crystal	symmetry	case	theory	mean distance to the nearest neighbour [Å]	distance between the film's outermost nuclei [Å]	shortest distance between two atoms [Å]
CuPt-ordered InP0.5As0.5	R3m	(11-20) facet, 10.6 Å slab	GGA-PBEsol	2.551	9.124	2.508